compound & symmetry & system & theory & remark & result \\
\hline
monoclinic aluminum tantalate (AlTaO$_4$) & #13 & - & DD-RSH-CAM with spin-orbit coupling & - & computed DD-RSH-CAM minimum direct gap minus fundamental gap 0.25 eV \\
orthorhombic Au4 Hf1 Pd4 Pt1 & #65 & - & r2SCAN meta-GGA & - & atomic volume 16.4 Å^3/atom \\
tetragonal In4 S1 Se5 & #119 & - & r²SCAN+rVV10 & - & D$_{calc}$ 5.58 g cm⁻³; decomposition energy (negative if stable) 3 meV/atom; cohesive energy per atom 3.41 eV per atom \\
Sr3PI3 & I4132 & - & HSE06 hybrid DFT & - & computed E$_g$ 2.79 eV \\
hexagonal Ca1 Cu1 Sb1 & #194 & (11$\bar{2}$4) facet & r2SCAN meta-GGA & - & VBM depth below vacuum 3.87 eV \\
trigonal Hf1 O3 Tl2 & #147 & - & r²SCAN+rVV10 & - & shear modulus μ 17 GPa; elastic modulus 45 GPa \\
cubic Mn1 Rh1 Sb1 & #216 & - & r2SCAN meta-GGA & - & enthalpy of formation -0.46 eV per atom \\
orthorhombic Cu1 Si2 Ti2 Zn1 & #31 & - & r2SCAN meta-GGA & - & enthalpy of formation -0.50 eV per atom \\
monoclinic Hf2 O6 Ti1 & #14 & (13$\bar{1}$) facet & r2SCAN meta-GGA & - & E$_{surf}$ 1.27 J m-2 \\
RbGeBr3 & R3c & (11-20) surface, against: TiO2 & HSE06, as a correction to r²SCAN+rVV10 & a learned potential puts a cut that couldn't be used 0.07 J/m² lower & ionization energy (HSE06) 5.01 eV; depth of the HSE06 conduction band minimum below the vacuum level 3.47 eV \\
monoclinic C5 Ti2 V4 & #12 & - & r2SCAN meta-GGA & - & enthalpy of formation -0.77 eV per atom \\
orthorhombic Cu2 La2 Ni1 & #63 & - & r2SCAN meta-GGA & - & net spin moment 0.00 μ_B/atom \\
monoclinic Bi1 Na1 Te2 & #15 & (221) facet & r²SCAN+rVV10 & - & E$_{surf}$ 0.33 J m-2 \\
Co2Ge3SbO12 & Cmm2 & (010) surface, on: anion & r²SCAN+U & - & H adsorption energy at an anion site -2.56 eV \\
trigonal Nb4 S9 & #156 & - & r²SCAN+rVV10 & - & D$_{calc}$ 3.67 g cm⁻³; cohesive energy per atom 5.25 eV per atom; DOS at E$_F$ 0.628 per eV per atom \\
orthorhombic Ge4 Ti5 & #62 & - & r2SCAN meta-GGA & - & enthalpy of formation -0.74 eV per atom \\